DFT results

MACE-MPA-0+D3(BJ) (machine-learned potential) gives the (0001) facet of hexagonal Li3Sb (16.7 Å film) a γ_surf of 0.66 J/m².
DFT (PBE) gives the (1 0 0) facet of Co1 Ir1 Ni1 Si6 (Imm2) (3.8 Å film) (remark: doubtful: it includes the strain energy of another functional's geometry) a γ_surf of 1.51 J/m².
WC gives the (1 1 0) facet of B2 VMn (10.2 Å film) (remark: doubtful: it includes the strain energy of another functional's geometry) a γ_surf of 3.41 J/m².
DFT (PBEsol) predicts that the (1 0 0) facet of Al2 N5 Sc3 (C2/m) (4.4 Å film) has a γ_surf of 3.47 J/m².
DFT (PBE) gives the (1 0 0) facet of As2 Cu1 Ni1 Sr1 (I-4m2) (6.2 Å film) (remark: doubtful: it includes the strain energy of another functional's geometry) a γ_surf of 0.86 J/m².
DFT (PBE) gives the (1 1 0) facet of B2 MgPd (9.0 Å film) a γ_surf of 1.09 J/m².
DFT (PBEsol) gives the (0 0 1) facet of B20 RuSi (4.7 Å film) a γ_surf of 2.30 J/m².
r2SCAN+rVV10 predicts that the (11-20) facet of S1 Se2 Te1 Zn4 (P3m1) (4.1 Å film) (remark: doubtful: it includes the strain energy of another functional's geometry) has a γ_surf of 0.36 J/m².
SevenNet-l3i5 (machine-learned potential) predicts that the (11-20) facet of As1 Ga3 P1 Sb1 (P3m1) (4.1 Å film) has a γ_surf of 0.42 J/m².
DFT (PBE) gives the (11-20) surface of AlB2P3 (P3m1) (6.8 Å film) a γ_surf of 0.86 J/m².
PW91 gives the (1 0 0) facet of Al1 Si2 Y2 (Immm) (4.1 Å film) (remark: doubtful: it includes the strain energy of another functional's geometry) a γ_surf of 1.25 J/m².
PET-OMat-S (machine-learned potential) predicts that the (110) surface of TiMo4 (I4/m) (10.0 Å film) has a γ_surf of 3.07 J/m².